Simulation summary

With DFT (r2SCAN), we obtain for Ni5Cu5Zn2 (space group C2/m) a width of the hyperbolic frequency range of 0.00 eV and an average interband ε₂ between 800 and 2500 nm of 42.

Calculations on Sr2PdZn4Ga3 (space group P-4m2) with DFT (r2SCAN) yield a width of the hyperbolic frequency range of 0.00 eV and an average interband ε₂ between 800 and 2500 nm of 38.

Calculations on SrGaSn3 (space group C2/m) with DFT (r2SCAN) yield a width of the hyperbolic frequency range of 0.00 eV and an average interband ε₂ between 800 and 2500 nm of 49.

With DFT (r2SCAN), we obtain for Fe₂Pt (space group Immm) a width of the hyperbolic frequency range of 0.00 eV and an average interband ε₂ between 800 and 2500 nm of 30.